| Formula | Case | Method | Remark | Result |
|---|---|---|---|---|
| surface reaction CH₃O_ads → CH₃_ads + O_ads on RuAl(110), Al/Ru termination | - | rev-vdW-DF2 | not checked against measurements | reaction energy for separately adsorbed reactants and products -0.67 eV |
| amorphous SiO₂ with 1.4 × 10¹⁴ free OH groups/cm² | etch step (*O)3Si(OH) + H2O(g) → (*O)2Si(OH)2 + *OH (H2O breaking the Si-O back bond, with a neighbouring group of the surface as the proton's relay), scission of the 1.64 Å bond at the Si with starting Si-O bonds of 1.62, 1.64, 1.64 and 1.66 Å, in-plane cell area 1.45 nm² | HSE06-D3(BJ)//r²SCAN+rVV10 | not checked against measurements; one patch of a glass that a learned potential made; one site of one small amorphous model; other bonds change too; the surface is metastable, as it has a lower form | reaction energy from separated reactants to product -0.95 eV |
| otherwise clean AlAs(001)-c(4×4)β | reaction C2H5* → H* + C2H4(g) (β-hydride elimination; the group's β H atom goes to the As atom that bore the alkyl) at the two atoms of one dimer (As-C2H5 and bare As), the dimer is the middle one of its block, 1.28 nm² cell | RPBE//r²SCAN+rVV10 | not checked against measurements; other bonds change too; the surface rearranged as it relaxed | ΔE_rxn (separated products) 0.90 eV; reaction energy to the adsorbed products, before desorption 1.02 eV; desorption energy of the volatile product -0.13 eV |
| reaction SiBr* + H* → HBr* + Si* on W(110) | - | rev-vdW-DF2 | not checked against measurements | reaction energy for separately adsorbed reactants and products 1.63 eV |
| surface reaction Al(CH₃)₂Cl(a) → Al(CH₃)₂(a) + Cl(a) on the Al termination of Al₃Ta(110) in the presence of 17.2 preadsorbed Al atoms per nm² | slab cell with a surface area of 1.4 nm² | RPBE//rev-vdW-DF2 | this method puts whole depositions too far uphill | reaction energy for separately adsorbed reactants and products 0.06 eV |
| Rh(CH₃C(O)CHC(CH₂)O)(acac)(ads) → Rh(acac)(ads) + CH₃C(O)CHC(CH₂)O(ads) on Rh(100) | acac: acetylacetonate | rev-vdW-DF2 | this method puts whole depositions too far uphill | reaction energy for separately adsorbed reactants and products -0.23 eV |
| decomposition of surface-bound BH₃ to surface-bound BH₂ and H on Mo(110) with 4.5 coadsorbed N(CH₃)₂ per nm² | slab cell with a surface area of 1.12 nm² | RPBE//rev-vdW-DF2 | not checked against measurements; the layer rearranges into a higher form than its reference, and a lower one may exist | reaction energy for separately adsorbed reactants and products -0.26 eV |
| hydroxylated bixbyite Y2O3(111), with 3.1 bridging OH per nm² | reaction O-H* + TiCl4 → O-TiCl3* + HCl (first ligand exchange), 1.94 nm² cell | rev-vdW-DF2//r²SCAN+rVV10 | not checked against measurements; other bonds change too | reaction energy from separated reactants to separated products -1.64 eV; desorption energy of the volatile product 0.31 eV |
| reaction [CH3][N]1[SiH]2[N]([CH3])[C]12[CH3]* → cyclo[C(CH3)(NCH3)N(CH3)SiH]* on Ni(111) | - | r²SCAN+rVV10//rev-vdW-DF2 | not checked against measurements | reaction energy for separately adsorbed reactants and products 0.85 eV |
| scission of surface-bound CH₂CHCH into surface-bound C₂H₂ and CH₂ on the Co/Si termination of CoSi₂(110) | - | rev-vdW-DF2 | not checked against measurements | reaction energy for separately adsorbed reactants and products 0.01 eV |
| the reaction MoOI2* → MoI2* + O* on Si-terminated Mo5Si3(110) | - | r²SCAN+rVV10//rev-vdW-DF2 | this method puts whole depositions too far uphill | reaction energy for separately adsorbed reactants and products -0.88 eV |
| the reaction AlCpCl2* → AlCl2* + (Cp)* on Al/Cu-terminated η2-CuAl(001) (axes b < c < a) | - | optB88-vdW//rev-vdW-DF2 | this method puts whole depositions too far uphill | reaction energy for separately adsorbed reactants and products 0.11 eV |